Task: estimate the PBEsol molecular dynamics result for the O recoil in Al$_{2}$O$_{3}$ (corundum, CN = 4 (Al), 190 atoms, 0 K, PKA direction [-0.2 -0.8 1 -0.17], 61° off a PKA-to-ligand vector, impact parameter b = 0.9 Å to Al 3.1 Å ahead) (remark: the same calculation in r2SCAN missed its lab check in oxides).
Answer: threshold displacement energy (for any lasting damage) 23.7 eV

Task: estimate the r2SCAN molecular dynamics result for a recoiling Si atom in Si (Fd-3m) (bonded to 4 Si, 144-atom cell at 0 K, kicked along [-1 -0.48 0.9], 16° from pointing at a bonded neighbour, on a line that passes 0.7 Å from the Si atom 2.3 Å ahead) (remark: not checked against measurements; may be too low, as the damage wasn't relaxed).
Answer: threshold displacement energy (for any lasting damage) 13.7 eV and threshold displacement energy (for a Frenkel pair, not necessarily of the struck atom) 13.7 eV